{"compound": "tetragonal Ag4AuZn4", "space_group": "I4/mmm, #139", "method": "r²SCAN", "atomic volume [Å³/atom]": 15.8}
{"compound": "half-Heusler MgNiBi", "space_group": "F-43m, #216", "method": "r²SCAN", "atomic volume [Å³/atom]": 19.9}
{"compound": "orthorhombic Bi2In4O9", "space_group": "Pbam, #55", "method": "r²SCAN", "atomic volume [Å³/atom]": 15.5}
{"compound": "BiPtS", "space_group": "P213", "method": "r²SCAN", "atomic volume [Å³/atom]": 21.4}
{"compound": "As4SeS2", "space_group": "R-3m", "method": "r2SCAN+D4", "atomic volume [Å³/atom]": 22.0}
{"compound": "triclinic Ga7AlO12", "space_group": "P-1, #2", "method": "HSE", "atomic volume [Å³/atom]": 10.4}
{"compound": "tetragonal ZrTe4", "space_group": "I4_1/a, #88", "method": "r²SCAN", "atomic volume [Å³/atom]": 32.6}
{"compound": "orthorhombic Ca2Ga3", "space_group": "Fdd2, #43", "method": "BEEF-vdW", "atomic volume [Å³/atom]": 23.9}